* Al(N(CH3)2)2Cp adsorbate on the (110) face of CoAl terminated by aluminum and cobalt: rev-vdW-DF2 (remark: the program warned about an electronic state) longest C-N bond length within the adsorbate 1.48 Å, longest C-C bond length within the adsorbate 1.53 Å, Al-C bond length within the adsorbate 2.14 Å